Relaxed structures from a DFT study of Re on Nb's site at the 1/2⟨111⟩ screw dislocation in Nb (Im-3m)

They can include metastable forms and reference structures, such as a clean host or a free molecule. Learned potentials proposed many of the starting structures, and made any amorphous part.

The defect in the dipole's cell (Nb404Re), relaxed in PBEsol with the first 222 atoms held:
405
Lattice="20.0833 -20.8592 1.4861 20.0833 20.8592 -1.4861 0 0 8.5031" pbc="T T T"
Nb 20.99 17.399 -1.175
Nb 11.526 10.426 -0.655
Nb 15.645 8.146 -0.403
Nb 15.648 12.7 -0.422
Nb 23.69 12.772 -0.394
Nb 19.711 10.424 -0.332
Nb 19.703 15.042 -0.294
Nb 15.62 3.591 -0.241
Nb 6.013 5.881 -0.106
Nb 19.572 19.676 -0.13
Nb 15.473 -1.025 0.122
Nb 10.142 3.651 0.221
Nb 10.147 8.156 0.206
Nb 4.822 -1.022 0.353
Nb 26.31 12.783 0.428
Nb 14.277 5.873 0.534
Nb 14.278 10.423 0.451
Nb 11.457 -8.085 0.644
Nb 11.462 -3.385 0.558
Nb 18.362 8.129 0.621
Nb 18.365 12.718 0.604
Nb 22.359 15.099 0.624
Nb 8.775 1.329 0.714
Nb 4.669 3.598 0.686
Nb 18.322 17.317 0.713
Nb 7.535 -5.726 0.917
Nb 14.212 1.311 0.86
Nb 8.76 5.883 1.038
Nb 18.024 -5.757 1.225
Nb 3.562 -3.392 1.203
Nb 7.447 -1.036 1.178
Nb 18.022 -15.104 1.255
Nb 22.016 -12.722 1.275
Nb 18.009 -10.43 1.293
Nb 14.088 -3.372 1.294
Nb 12.903 8.155 1.34
Nb 26.103 -10.428 1.428
Nb 14.072 -8.076 1.438
Nb 3.401 1.272 1.47
Nb 12.898 3.611 1.486
Nb 17.011 10.423 1.508
Nb 24.991 15.132 1.475
Nb 17.003 5.857 1.586
Nb 21.047 12.747 1.558
Nb 17.01 14.989 1.551
Nb 10.148 -5.739 1.67
Nb 10.145 -1.034 1.655
Nb 20.99 17.399 1.659
Nb 7.389 3.617 1.793
Nb 20.809 -19.681 2.008
Nb 6.207 -3.37 2.03
Nb 16.736 -3.391 2.119
Nb 12.847 -1.041 2.131
Nb 20.678 -15.047 2.173
Nb 20.67 -10.429 2.211
Nb 11.53 5.879 2.225
Nb 11.526 10.426 2.18
Nb 16.691 -12.777 2.273
Nb 24.733 -12.705 2.3
Nb 16.692 -8.084 2.259
Nb 2.158 -1.094 2.29
Nb 12.761 -5.727 2.421
Nb 6.077 1.315 2.434
Nb 15.645 8.146 2.431
Nb 15.648 12.7 2.413
Nb 23.69 12.772 2.44
Nb 28.855 -10.43 2.534
Nb 19.711 10.424 2.502
Nb 19.703 15.042 2.541
Nb 11.511 1.324 2.578
Nb 15.62 3.591 2.593
Nb 8.84 -8.084 2.707
Nb 6.013 5.881 2.729
Nb 19.572 19.676 2.705
Nb 8.831 -3.384 2.768
Nb 15.473 -1.025 2.956
Nb 10.147 8.156 3.04
Nb 19.392 -17.403 3.054
Nb 19.336 -8.107 3.14
Nb 10.142 3.651 3.055
Nb 23.371 -14.994 3.162
Nb 19.334 -12.752 3.156
Nb 23.37 -10.428 3.205
Nb 15.388 -5.726 3.211
Nb 4.822 -1.022 3.187
Nb 15.38 -10.431 3.275
Nb 14.278 10.423 3.285
Nb 26.31 12.783 3.262
Nb 27.473 -12.699 3.39
Nb 11.462 -3.385 3.392
Nb 14.277 5.873 3.369
Nb 18.365 12.718 3.439
Nb 11.457 -8.085 3.478
Nb 8.775 1.329 3.548
Nb 4.669 3.598 3.52
Nb 18.362 8.129 3.456
Nb 22.359 15.099 3.459
Nb 18.322 17.317 3.547
Nb 14.212 1.311 3.694
Nb 7.535 -5.726 3.752
Nb 8.76 5.883 3.872
Nb 22.059 -17.322 4
Nb 3.562 -3.392 4.038
Nb 7.447 -1.036 4.012
Nb 18.022 -15.104 4.089
Nb 22.016 -12.722 4.109
Nb 18.009 -10.43 4.128
Nb 18.024 -5.757 4.059
Nb 14.088 -3.372 4.128
Nb 12.903 8.155 4.175
Nb 26.103 -10.428 4.262
Nb 14.072 -8.076 4.272
Nb 3.401 1.272 4.305
Nb 12.898 3.611 4.321
Nb 17.011 10.423 4.342
Nb 24.991 15.132 4.309
Nb 17.003 5.857 4.421
Nb 21.047 12.747 4.392
Nb 17.01 14.989 4.386
Nb 10.148 -5.739 4.504
Nb 10.145 -1.034 4.489
Nb 20.99 17.399 4.494
Nb 7.389 3.617 4.627
Nb 20.809 -19.681 4.843
Nb 6.207 -3.37 4.864
Nb 20.678 -15.047 5.007
Nb 20.67 -10.429 5.046
Nb 16.736 -3.391 4.953
Nb 12.847 -1.041 4.966
Nb 11.526 10.426 5.014
Nb 16.691 -12.777 5.107
Nb 24.733 -12.705 5.135
Nb 16.692 -8.084 5.093
Nb 2.158 -1.094 5.124
Nb 11.53 5.879 5.059
Nb 15.648 12.7 5.247
Nb 12.761 -5.727 5.255
Nb 6.077 1.315 5.268
Nb 15.645 8.146 5.265
Nb 19.711 10.424 5.336
Nb 23.69 12.772 5.275
Nb 28.855 -10.43 5.368
Nb 11.511 1.324 5.412
Nb 15.62 3.591 5.428
Nb 19.703 15.042 5.375
Nb 8.84 -8.084 5.541
Nb 19.572 19.676 5.539
Nb 8.831 -3.384 5.602
Nb 6.013 5.881 5.563
Nb 15.473 -1.025 5.79
Nb 19.392 -17.404 5.888
Nb 10.142 3.651 5.89
Nb 10.147 8.156 5.874
Nb 23.371 -14.994 5.996
Nb 19.334 -12.752 5.99
Nb 23.37 -10.427 6.039
Nb 19.336 -8.107 5.975
Nb 15.388 -5.726 6.045
Nb 4.822 -1.022 6.022
Nb 15.38 -10.431 6.11
Nb 14.278 10.423 6.12
Nb 26.31 12.783 6.096
Nb 27.473 -12.699 6.225
Nb 11.462 -3.385 6.226
Nb 14.277 5.873 6.203
Nb 11.457 -8.085 6.313
Nb 18.362 8.129 6.29
Nb 18.365 12.718 6.273
Nb 22.359 15.099 6.293
Nb 8.775 1.329 6.382
Nb 4.669 3.598 6.355
Nb 18.322 17.317 6.382
Nb 14.212 1.311 6.529
Nb 7.535 -5.726 6.586
Nb 8.76 5.883 6.706
Nb 22.059 -17.322 6.834
Nb 7.447 -1.036 6.847
Nb 18.022 -15.104 6.923
Nb 22.016 -12.722 6.943
Nb 18.024 -5.757 6.894
Nb 3.562 -3.392 6.872
Nb 18.009 -10.43 6.962
Nb 14.088 -3.372 6.962
Nb 12.903 8.155 7.009
Nb 26.103 -10.428 7.097
Nb 14.072 -8.075 7.106
Nb 3.401 1.272 7.139
Nb 24.991 15.132 7.143
Nb 12.898 3.611 7.155
Nb 17.011 10.423 7.177
Nb 21.047 12.747 7.226
Nb 17.01 14.989 7.22
Nb 10.148 -5.739 7.339
Nb 10.145 -1.034 7.324
Nb 17.003 5.857 7.255
Nb 7.389 3.617 7.461
Nb 20.809 -19.681 7.677
Nb 6.207 -3.37 7.699
Nb 20.678 -15.047 7.841
Nb 16.736 -3.391 7.787
Nb 12.847 -1.041 7.8
Nb 16.691 -12.777 7.942
Nb 20.67 -10.429 7.88
Nb 16.692 -8.084 7.927
Nb 11.53 5.879 7.894
Nb 24.733 -12.705 7.969
Nb 2.158 -1.094 7.958
Nb 12.761 -5.727 8.089
Nb 6.077 1.315 8.103
Nb 28.855 -10.43 8.202
Nb 11.511 1.324 8.247
Nb 8.84 -8.084 8.375
Nb 8.831 -3.384 8.437
Nb 19.392 -17.403 8.723
Nb 23.371 -14.994 8.831
Nb 19.334 -12.752 8.824
Nb 19.336 -8.107 8.809
Nb 15.38 -10.431 8.944
Nb 23.37 -10.427 8.874
Nb 15.388 -5.726 8.88
Nb 27.473 -12.699 9.059
Nb 22.059 -17.322 9.669
Nb 27.617 10.422 -0.591
Nb 23.691 8.077 -0.379
Nb 19.701 5.807 -0.262
Nb 23.645 3.386 -0.242
Nb 19.573 1.177 -0.069
Nb 34.17 3.361 -0.144
Nb 30.232 5.726 0.22
Nb 30.162 1.045 0.268
Nb 27.483 -3.601 0.371
Nb 36.977 -1.277 0.41
Nb 26.31 8.065 0.447
Nb 26.312 3.334 0.577
Nb 22.373 10.425 0.587
Nb 32.924 1.035 0.701
Nb 36.818 3.386 0.678
Nb 22.36 5.752 0.655
Nb 31.621 -5.885 0.836
Nb 18.317 3.533 0.762
Nb 22.249 1.092 0.851
Nb 26.183 -1.274 0.975
Nb 18.142 -1.095 1.014
Nb 32.843 5.718 0.967
Nb 22.074 -3.535 1.11
Nb 35.709 -3.599 1.192
Nb 31.591 -1.32 1.157
Nb 28.926 8.07 1.24
Nb 22.019 -8.134 1.257
Nb 26.103 -5.872 1.339
Nb 28.916 3.381 1.342
Nb 12.907 12.696 1.322
Nb 25.003 10.425 1.44
Nb 14.071 -12.79 1.453
Nb 35.555 1.016 1.531
Nb 24.992 5.719 1.505
Nb 21.045 8.102 1.573
Nb 10.148 -10.435 1.684
Nb 30.233 -8.159 1.671
Nb 30.24 -3.66 1.66
Nb 24.914 1.03 1.749
Nb 20.991 3.451 1.701
Nb 16.893 1.267 1.821
Nb 20.82 -1.179 1.939
Nb 34.368 -5.882 1.983
Nb 31.544 3.374 1.96
Nb 31.542 8.079 2.01
Nb 20.684 -5.811 2.138
Nb 24.769 -3.59 2.105
Nb 28.87 -1.321 2.082
Nb 27.618 10.423 2.243
Nb 24.737 -8.151 2.28
Nb 34.299 -1.317 2.279
Nb 27.62 5.706 2.299
Nb 38.223 1.088 2.424
Nb 12.764 -10.433 2.473
Nb 28.85 -5.88 2.481
Nb 27.556 1.037 2.52
Nb 23.69 8.078 2.457
Nb 23.652 3.386 2.593
Nb 19.7 5.806 2.572
Nb 34.176 3.365 2.689
Nb 19.571 1.177 2.764
Nb 32.989 -3.619 2.918
Nb 23.504 -1.266 2.879
Nb 19.4 -3.457 3.005
Nb 23.38 -5.861 3.122
Nb 30.228 1.031 3.095
Nb 30.238 5.734 3.061
Nb 15.388 -15.139 3.241
Nb 27.483 -3.61 3.208
Nb 36.98 -1.278 3.244
Nb 26.311 8.066 3.279
Nb 27.477 -8.157 3.369
Nb 26.297 3.356 3.425
Nb 22.373 10.425 3.42
Nb 32.937 1.035 3.537
Nb 36.821 3.386 3.512
Nb 22.359 5.75 3.488
Nb 18.317 3.533 3.596
Nb 31.623 -5.888 3.671
Nb 22.244 1.089 3.69
Nb 26.182 -1.301 3.829
Nb 18.141 -1.095 3.847
Nb 32.846 5.719 3.801
Nb 22.072 -3.534 3.941
Nb 35.709 -3.6 4.027
Nb 31.601 -1.332 3.994
Nb 22.018 -8.134 4.091
Nb 28.924 8.073 4.076
Nb 26.106 -5.876 4.173
Nb 28.914 3.364 4.176
Nb 12.908 12.696 4.157
Nb 14.072 -12.789 4.288
Nb 24.992 5.718 4.34
Nb 25.004 10.424 4.275
Nb 35.561 1.016 4.365
Nb 21.046 8.102 4.409
Nb 10.149 -10.434 4.519
Nb 30.234 -8.16 4.505
Nb 30.238 -3.659 4.493
Nb 20.989 3.451 4.536
Nb 24.919 1.023 4.585
Nb 16.892 1.268 4.656
Nb 34.37 -5.885 4.818
Nb 20.817 -1.182 4.774
Nb 31.546 3.379 4.795
Nb 31.541 8.077 4.846
Nb 24.765 -3.599 4.934
Nb 28.865 -1.315 4.915
Nb 20.684 -5.811 4.972
Nb 24.737 -8.15 5.115
Nb 34.3 -1.319 5.116
Nb 27.621 5.708 5.136
Nb 27.618 10.422 5.078
Nb 12.764 -10.432 5.307
Nb 28.851 -5.883 5.318
Nb 38.222 1.088 5.258
Nb 23.689 8.079 5.291
Nb 23.648 3.379 5.427
Nb 19.7 5.806 5.407
Nb 27.543 1.018 5.484
Nb 34.173 3.364 5.524
Nb 19.571 1.176 5.597
Nb 23.504 -1.264 5.716
Nb 32.987 -3.619 5.755
Nb 19.399 -3.457 5.84
Nb 30.234 1.03 5.93
Nb 30.233 5.728 5.89
Nb 23.379 -5.862 5.957
Nb 27.486 -3.605 6.043
Nb 15.388 -15.139 6.077
Nb 36.977 -1.278 6.079
Nb 26.309 8.062 6.115
Nb 27.478 -8.156 6.205
Nb 26.289 3.358 6.26
Nb 36.819 3.387 6.347
Nb 22.36 5.749 6.324
Nb 22.374 10.424 6.255
Nb 32.939 1.035 6.369
Nb 18.317 3.533 6.431
Nb 31.62 -5.882 6.506
Nb 22.241 1.089 6.524
Nb 32.843 5.719 6.635
Nb 26.167 -1.309 6.664
Nb 18.141 -1.094 6.682
Nb 22.076 -3.534 6.776
Nb 31.586 -1.328 6.832
Nb 22.02 -8.133 6.926
Nb 35.708 -3.6 6.862
Nb 28.926 8.072 6.907
Nb 26.105 -5.872 7.007
Nb 28.895 3.351 7.028
Nb 12.908 12.696 6.991
Nb 14.072 -12.789 7.123
Nb 25.004 10.424 7.108
Nb 35.558 1.016 7.2
Nb 24.993 5.713 7.178
Nb 21.045 8.102 7.242
Nb 30.234 -8.157 7.34
Nb 30.23 -3.647 7.328
Nb 10.149 -10.433 7.354
Nb 24.944 1.023 7.432
Nb 20.988 3.45 7.369
Nb 16.892 1.268 7.49
Nb 20.816 -1.181 7.606
Nb 31.54 3.374 7.632
Nb 34.368 -5.882 7.652
Nb 28.822 -1.262 7.742
Nb 31.54 8.076 7.68
Nb 20.684 -5.81 7.807
Nb 24.769 -3.588 7.776
Nb 24.738 -8.149 7.95
Nb 34.295 -1.316 7.95
Nb 27.618 5.713 7.969
Nb 12.764 -10.433 8.141
Nb 38.222 1.088 8.093
Nb 28.851 -5.876 8.15
Re 27.514 1.053 8.254
Nb 23.498 -1.265 8.549
Nb 32.985 -3.615 8.587
Nb 19.399 -3.456 8.674
Nb 23.38 -5.859 8.79
Nb 15.388 -15.139 8.911
Nb 27.478 -8.156 9.038

The defect in the dipole's cell (Nb404Re), relaxed in PBEsol with the first 222 atoms held:
405
Lattice="20.0833 -20.8592 1.4861 20.0833 20.8592 -1.4861 0 0 8.5031" pbc="T T T"
Nb 20.99 17.399 -1.175
Nb 27.617 10.427 -0.593
Nb 15.645 8.146 -0.403
Nb 23.69 12.772 -0.394
Nb 19.699 5.807 -0.261
Nb 19.711 10.424 -0.332
Nb 19.703 15.042 -0.294
Nb 15.62 3.591 -0.241
Nb 6.013 5.881 -0.106
Nb 15.473 -1.025 0.122
Nb 10.142 3.651 0.221
Nb 10.147 8.156 0.206
Nb 4.822 -1.022 0.353
Nb 26.31 12.783 0.428
Nb 14.277 5.873 0.534
Nb 11.457 -8.085 0.644
Nb 11.462 -3.385 0.558
Nb 18.362 8.129 0.621
Nb 22.372 10.425 0.586
Nb 18.365 12.718 0.604
Nb 22.359 15.099 0.624
Nb 8.775 1.329 0.714
Nb 4.669 3.598 0.686
Nb 18.316 3.533 0.764
Nb 7.535 -5.726 0.917
Nb 14.212 1.311 0.86
Nb 8.76 5.883 1.038
Nb 18.024 -5.757 1.225
Nb 3.562 -3.392 1.203
Nb 7.447 -1.036 1.178
Nb 18.022 -15.104 1.255
Nb 22.016 -12.722 1.275
Nb 18.009 -10.43 1.293
Nb 14.088 -3.372 1.294
Nb 12.903 8.155 1.34
Nb 14.072 -8.076 1.438
Nb 25.001 10.426 1.438
Nb 3.401 1.272 1.47
Nb 12.898 3.611 1.486
Nb 17.011 10.423 1.508
Nb 24.991 15.132 1.475
Nb 17.003 5.857 1.586
Nb 21.045 8.102 1.573
Nb 21.047 12.747 1.558
Nb 10.149 -10.432 1.682
Nb 10.148 -5.739 1.67
Nb 10.145 -1.034 1.655
Nb 20.99 17.399 1.659
Nb 16.892 1.268 1.823
Nb 7.389 3.617 1.793
Nb 20.809 -19.681 2.008
Nb 6.207 -3.37 2.03
Nb 16.736 -3.391 2.119
Nb 12.847 -1.041 2.131
Nb 20.678 -15.047 2.173
Nb 20.67 -10.429 2.211
Nb 11.53 5.879 2.225
Nb 27.617 10.427 2.242
Nb 16.691 -12.777 2.273
Nb 24.733 -12.705 2.3
Nb 16.692 -8.084 2.259
Nb 2.158 -1.094 2.29
Nb 12.761 -5.727 2.421
Nb 6.077 1.315 2.434
Nb 15.645 8.146 2.431
Nb 23.69 12.772 2.44
Nb 12.764 -10.432 2.472
Nb 19.711 10.424 2.502
Nb 19.703 15.042 2.541
Nb 11.511 1.324 2.578
Nb 15.62 3.591 2.593
Nb 19.699 5.807 2.573
Nb 8.84 -8.084 2.707
Nb 6.013 5.881 2.729
Nb 8.831 -3.384 2.768
Nb 15.473 -1.025 2.956
Nb 10.147 8.156 3.04
Nb 19.392 -17.403 3.054
Nb 19.336 -8.107 3.14
Nb 10.142 3.651 3.055
Nb 23.371 -14.994 3.162
Nb 19.334 -12.752 3.156
Nb 15.388 -5.726 3.211
Nb 4.822 -1.022 3.187
Nb 15.38 -10.431 3.275
Nb 26.31 12.783 3.262
Nb 27.473 -12.699 3.39
Nb 11.462 -3.385 3.392
Nb 14.277 5.873 3.369
Nb 22.372 10.425 3.42
Nb 18.365 12.718 3.439
Nb 11.457 -8.085 3.478
Nb 8.775 1.329 3.548
Nb 4.669 3.598 3.52
Nb 18.362 8.129 3.456
Nb 22.359 15.099 3.459
Nb 18.316 3.533 3.599
Nb 14.212 1.311 3.694
Nb 7.535 -5.726 3.752
Nb 8.76 5.883 3.872
Nb 22.059 -17.322 4
Nb 3.562 -3.392 4.038
Nb 7.447 -1.036 4.012
Nb 18.022 -15.104 4.089
Nb 22.016 -12.722 4.109
Nb 18.009 -10.43 4.128
Nb 18.024 -5.757 4.059
Nb 14.088 -3.372 4.128
Nb 12.903 8.155 4.175
Nb 14.072 -8.076 4.272
Nb 3.401 1.272 4.305
Nb 12.898 3.611 4.321
Nb 17.011 10.423 4.342
Nb 25.001 10.426 4.272
Nb 24.991 15.132 4.309
Nb 17.003 5.857 4.421
Nb 21.044 8.102 4.407
Nb 21.047 12.747 4.392
Nb 10.149 -10.432 4.517
Nb 10.148 -5.739 4.504
Nb 10.145 -1.034 4.489
Nb 20.99 17.399 4.494
Nb 7.389 3.617 4.627
Nb 16.892 1.268 4.657
Nb 20.809 -19.681 4.843
Nb 6.207 -3.37 4.864
Nb 20.678 -15.047 5.007
Nb 20.67 -10.429 5.046
Nb 16.736 -3.391 4.953
Nb 12.847 -1.041 4.966
Nb 16.691 -12.777 5.107
Nb 24.733 -12.705 5.135
Nb 16.692 -8.084 5.093
Nb 2.158 -1.094 5.124
Nb 11.53 5.879 5.059
Nb 27.617 10.427 5.076
Nb 12.764 -10.432 5.306
Nb 12.761 -5.727 5.255
Nb 6.077 1.315 5.268
Nb 15.645 8.146 5.265
Nb 19.711 10.424 5.336
Nb 23.69 12.772 5.275
Nb 11.511 1.324 5.412
Nb 15.62 3.591 5.428
Nb 19.699 5.807 5.407
Nb 19.703 15.042 5.375
Nb 8.84 -8.084 5.541
Nb 8.831 -3.384 5.602
Nb 6.013 5.881 5.563
Nb 15.473 -1.025 5.79
Nb 19.392 -17.404 5.888
Nb 10.142 3.651 5.89
Nb 10.147 8.156 5.874
Nb 23.371 -14.994 5.996
Nb 19.334 -12.752 5.99
Nb 19.336 -8.107 5.975
Nb 15.388 -5.726 6.045
Nb 4.822 -1.022 6.022
Nb 15.38 -10.431 6.11
Nb 26.31 12.783 6.096
Nb 27.473 -12.699 6.225
Nb 11.462 -3.385 6.226
Nb 14.277 5.873 6.203
Nb 11.457 -8.085 6.313
Nb 18.362 8.129 6.29
Nb 22.372 10.425 6.254
Nb 18.365 12.718 6.273
Nb 22.359 15.099 6.293
Nb 8.775 1.329 6.382
Nb 18.316 3.533 6.433
Nb 4.669 3.598 6.355
Nb 14.212 1.311 6.529
Nb 7.535 -5.726 6.586
Nb 8.76 5.883 6.706
Nb 22.059 -17.322 6.834
Nb 7.447 -1.036 6.847
Nb 18.022 -15.104 6.923
Nb 22.016 -12.722 6.943
Nb 18.024 -5.757 6.894
Nb 3.562 -3.392 6.872
Nb 18.009 -10.43 6.962
Nb 14.088 -3.372 6.962
Nb 12.903 8.155 7.009
Nb 14.072 -8.075 7.106
Nb 3.401 1.272 7.139
Nb 25.001 10.426 7.107
Nb 24.991 15.132 7.143
Nb 12.898 3.611 7.155
Nb 21.045 8.102 7.242
Nb 17.011 10.423 7.177
Nb 21.047 12.747 7.226
Nb 10.148 -5.739 7.339
Nb 10.145 -1.034 7.324
Nb 17.003 5.857 7.255
Nb 10.149 -10.432 7.351
Nb 16.892 1.268 7.491
Nb 7.389 3.617 7.461
Nb 20.809 -19.681 7.677
Nb 6.207 -3.37 7.699
Nb 20.678 -15.047 7.841
Nb 16.736 -3.391 7.787
Nb 12.847 -1.041 7.8
Nb 16.691 -12.777 7.942
Nb 20.67 -10.429 7.88
Nb 16.692 -8.084 7.927
Nb 11.53 5.879 7.894
Nb 24.733 -12.705 7.969
Nb 2.158 -1.094 7.958
Nb 12.764 -10.432 8.14
Nb 12.761 -5.727 8.089
Nb 6.077 1.315 8.103
Nb 11.511 1.324 8.247
Nb 8.84 -8.084 8.375
Nb 8.831 -3.384 8.437
Nb 19.392 -17.403 8.723
Nb 23.371 -14.994 8.831
Nb 19.334 -12.752 8.824
Nb 19.336 -8.107 8.809
Nb 15.38 -10.431 8.944
Nb 15.388 -5.726 8.88
Nb 27.473 -12.699 9.059
Nb 22.059 -17.322 9.669
Nb 11.526 10.428 -0.657
Nb 23.689 8.08 -0.379
Nb 15.647 12.703 -0.425
Nb 23.648 3.385 -0.236
Nb 34.171 3.362 -0.152
Nb 19.573 1.177 -0.068
Nb 19.572 19.676 -0.129
Nb 30.22 1.003 0.248
Nb 30.236 5.726 0.214
Nb 27.495 -3.577 0.367
Nb 36.978 -1.277 0.407
Nb 26.31 8.07 0.443
Nb 14.277 10.427 0.449
Nb 26.293 3.367 0.589
Nb 32.929 1.028 0.7
Nb 36.818 3.384 0.676
Nb 22.358 5.752 0.655
Nb 18.321 17.318 0.713
Nb 31.618 -5.88 0.828
Nb 22.249 1.088 0.863
Nb 26.17 -1.314 1.028
Nb 18.142 -1.094 1.016
Nb 32.846 5.72 0.962
Nb 22.073 -3.533 1.116
Nb 31.579 -1.343 1.127
Nb 35.708 -3.596 1.189
Nb 28.925 8.076 1.237
Nb 22.02 -8.133 1.257
Nb 26.11 -5.873 1.34
Nb 28.919 3.372 1.333
Nb 12.907 12.696 1.317
Nb 26.103 -10.427 1.427
Nb 14.072 -12.789 1.451
Nb 35.557 1.014 1.526
Nb 24.993 5.721 1.508
Nb 17.007 14.993 1.549
Nb 30.232 -8.155 1.666
Nb 30.235 -3.654 1.65
Nb 20.989 3.451 1.706
Nb 24.916 1.022 1.762
Nb 20.813 -1.182 1.946
Nb 34.364 -5.878 1.977
Nb 31.548 3.375 1.953
Nb 31.542 8.078 2.007
Nb 20.686 -5.81 2.14
Nb 24.77 -3.59 2.122
Nb 28.852 -1.309 2.066
Nb 11.526 10.426 2.176
Nb 24.738 -8.15 2.281
Nb 34.298 -1.317 2.274
Nb 27.62 5.718 2.296
Nb 38.222 1.088 2.424
Nb 15.65 12.702 2.409
Nb 28.854 -10.428 2.531
Nb 28.85 -5.877 2.479
Nb 23.69 8.078 2.455
Nb 27.534 1.045 2.586
Nb 23.644 3.387 2.598
Nb 34.17 3.361 2.681
Nb 19.572 19.676 2.705
Nb 19.571 1.177 2.767
Nb 32.986 -3.615 2.903
Nb 23.492 -1.271 2.898
Nb 19.396 -3.457 3.007
Nb 30.235 5.731 3.049
Nb 23.382 -5.86 3.124
Nb 30.219 1.015 3.09
Nb 15.39 -15.14 3.239
Nb 23.37 -10.427 3.205
Nb 27.491 -3.603 3.218
Nb 36.978 -1.276 3.242
Nb 26.311 8.071 3.279
Nb 14.277 10.426 3.285
Nb 27.479 -8.157 3.37
Nb 26.291 3.369 3.428
Nb 32.932 1.029 3.534
Nb 36.819 3.385 3.51
Nb 22.356 5.751 3.49
Nb 18.321 17.318 3.547
Nb 31.62 -5.888 3.665
Nb 22.245 1.088 3.699
Nb 32.846 5.719 3.796
Nb 26.186 -1.316 3.866
Nb 18.14 -1.094 3.851
Nb 35.71 -3.599 4.022
Nb 22.07 -3.535 3.952
Nb 31.584 -1.337 3.973
Nb 22.02 -8.132 4.093
Nb 28.926 8.076 4.072
Nb 26.107 -5.879 4.172
Nb 28.923 3.375 4.172
Nb 12.907 12.697 4.15
Nb 14.072 -12.789 4.286
Nb 26.103 -10.427 4.262
Nb 24.992 5.721 4.34
Nb 35.555 1.015 4.362
Nb 17.007 14.992 4.384
Nb 30.235 -8.161 4.502
Nb 30.242 -3.655 4.483
Nb 20.989 3.45 4.541
Nb 24.913 1.017 4.599
Nb 34.364 -5.882 4.814
Nb 20.814 -1.182 4.78
Nb 31.55 3.373 4.784
Nb 31.542 8.078 4.842
Nb 20.686 -5.81 4.975
Nb 24.77 -3.591 4.953
Nb 11.526 10.427 5.012
Nb 24.739 -8.15 5.116
Nb 28.876 -1.358 5.064
Nb 34.299 -1.319 5.105
Nb 27.623 5.716 5.134
Nb 15.648 12.702 5.244
Nb 28.857 -5.879 5.316
Nb 38.222 1.088 5.258
Nb 23.69 8.078 5.29
Nb 28.855 -10.428 5.366
Nb 27.53 1.038 5.417
Nb 23.648 3.382 5.435
Nb 34.171 3.363 5.517
Nb 19.571 19.676 5.54
Nb 19.571 1.177 5.602
Nb 32.983 -3.617 5.741
Nb 23.499 -1.271 5.729
Nb 19.396 -3.457 5.843
Nb 30.211 1.012 5.934
Nb 30.237 5.727 5.883
Nb 23.372 -10.426 6.039
Nb 23.386 -5.858 5.96
Nb 15.389 -15.14 6.073
Nb 27.486 -3.617 6.056
Nb 36.979 -1.276 6.077
Nb 26.311 8.068 6.113
Nb 14.279 10.424 6.119
Nb 27.481 -8.154 6.206
Nb 26.297 3.362 6.266
Nb 36.819 3.385 6.344
Nb 22.358 5.751 6.324
Nb 32.928 1.028 6.369
Nb 18.32 17.317 6.382
Nb 31.621 -5.888 6.503
Nb 22.247 1.084 6.532
Nb 32.846 5.72 6.632
Nb 26.208 -1.325 6.715
Nb 18.14 -1.093 6.685
Nb 22.071 -3.533 6.782
Nb 31.579 -1.332 6.815
Nb 22.02 -8.132 6.927
Nb 35.706 -3.597 6.856
Nb 28.925 8.077 6.906
Nb 26.111 -5.873 7.01
Nb 28.923 3.367 7.008
Nb 12.905 12.7 6.986
Nb 14.072 -12.789 7.12
Nb 26.104 -10.426 7.097
Nb 35.554 1.015 7.195
Nb 24.995 5.716 7.175
Nb 17.007 14.992 7.218
Nb 30.235 -8.157 7.337
Nb 30.21 -3.601 7.322
Nb 24.924 1.016 7.435
Nb 20.99 3.451 7.375
Nb 34.364 -5.881 7.646
Nb 20.816 -1.183 7.615
Nb 31.55 3.371 7.622
Nb 31.541 8.077 7.676
Nb 20.687 -5.81 7.809
Nb 24.766 -3.593 7.788
Re 28.849 -1.354 7.823
Nb 34.297 -1.317 7.939
Nb 24.739 -8.147 7.95
Nb 27.621 5.717 7.967
Nb 28.854 -5.87 8.147
Nb 38.221 1.088 8.092
Nb 28.855 -10.427 8.2
Nb 27.571 0.98 8.255
Nb 32.981 -3.612 8.57
Nb 23.499 -1.27 8.562
Nb 19.397 -3.457 8.677
Nb 23.385 -5.861 8.797
Nb 15.389 -15.14 8.908
Nb 23.371 -10.427 8.873
Nb 27.477 -8.155 9.04
